First-principles data

According to r²SCAN molecular dynamics, the recoil ejection of H2O from the surface of hydroxylated monoclinic HfO2(-111), with 2.3 terminal OH, 2.3 bridging OH and 2.3 H2O per nm² (kick along the outward normal to the group H2O as a whole, which has 1 O-Hf bond to the surface and whose O lies 0.25 Å below the highest atom, 1.31 nm² cell at 0 K, one trajectory after a recoil of 1.59 eV) (remark: may be off, as the trajectory didn't conserve energy well) has a net rise of the H2O over the first 13.3 fs of 0.52 Å, a net rise of the H2O over the first 29.8 fs of 1.03 Å, a net rise of the H2O over the first 49.3 fs of 1.53 Å, a net rise of the H2O over the first 71.8 fs of 2.00 Å and a net rise of the H2O over the first 100.3 fs of 2.51 Å.